r2SCAN meta-GGA gives lanthanum incorporated on the barium sublattice (LaBa) (site 3 of 4) in Ba7In3O2 (space group P2/m) (1/14 substitution) a near-Fermi-level density of states (DOS, window half-width ≈ 0.4 eV) of 0.487 states/eV per atom. r2SCAN meta-GGA gives cadmium incorporated on the gallium sublattice (CdGa) in CaRh2GaGe (space group I4mm) (1/5 substitution) a near-Fermi-level density of states (DOS, window half-width ≈ 0.4 eV) of 0.397 states/eV per atom. MS1 predicts that WPt6In (space group P4/mmm) has a near-Fermi-level density of states (DOS, window half-width ≈ 0.4 eV) of 0.649 states/eV per atom. DFT (PBEsol) gives V5W4 (space group P-3m1) a near-Fermi-level density of states (DOS, window half-width ≈ 0.4 eV) of 0.968 states/eV per atom.